Simulation summary

formula & symmetry & case & functional & remark & result \\
\hline
Sc4Ir2In & R-3m & neutral In vacancy, 49-atom cell & PBEsol & - & near-Fermi-level density of states (DOS, window half-width ≈ 0.4 eV) 0.675 states/eV per atom \\
monoclinic MnGeSe4 & #10 & freestanding sheet, 1-layer-thick film & r2SCAN & doubtful & workfunction 5.70 eV \\
tetragonal TaTiW2Mo2 & #139 & - & r2SCAN & - & volume 16.0 A^3/atom \\
tetragonal TiAgZnIn (110) & #99 & 8.4 Å thick film & PET-MAD-S 1.6 (machine-learned potential) & - & E_surf 1.22 J/m2 \\
monoclinic LaBiO3 (010) & #14 & 12.7 Å thick film & HSE06 & doubtful: the cells may differ in a second way, such as a distortion that only some of them made, so their differences needn't come from the stated change & calculated band gap 3.47 eV \\
monoclinic FeAs4 (110) & #12 & 10.5 Å thick film & r²SCAN+rVV10 & - & CBM depth below vacuum 4.95 eV \\
trigonal PtNiAl3 (11-20) & #156 & 8.2 Å thick film & r²SCAN+rVV10 & - & workfunction 4.88 eV \\
Al2PbBr6 & R3 & - & r²SCAN+D3(BJ) & - & ρ_calc 4.092 g cm⁻³; mean nearest-neighbor separation 2.444 Å; a 6.814 Å; c 22.42 Å; average distance d_avg from Al to the 4 nearest atoms 2.396 Å \\
trigonal InGa4AlAs6 & #143 & - & r2SCAN & - & volume 23.7 A^3/atom \\
LuScO2 & R-3m & (11-20) surface, 3.5 Å film & PBEsol & - & workfunction 2.68 eV \\
scheelite-type BaWO4 & - & substitutional Gd on the Ba site (Gd_Ba), 25% Gd substitution & HSE12s & doubtful: the cells may differ in a second way, such as a distortion that only some of them made, so their differences needn't come from the stated change & calculated maximum bandgap in the neighbourhood of the Fermi energy 3.837 eV; calculated E_LUMO − E_HOMO 1.462 eV \\
InTe & Fm-3m & Au substituting for In, 1 in 16 & vdW-DF-C09 & - & near-Fermi-level density of states (DOS, window half-width ≈ 0.4 eV) 0.407 states/eV per atom \\